First-principles data

| Crystal | Space group | System | Method | Result |
|---|---|---|---|---|
| K2BaTa2O7 | I4/mmm | at 4 GPa | MACE-MPA-0 (machine-learned potential) | volume 14.8 A^3/atom |
| Si5GeSn4 | R3m | at 2 GPa | rev-vdW-DF2 | DOS within ~0.2 eV of EF 0.029 states/eV per atom |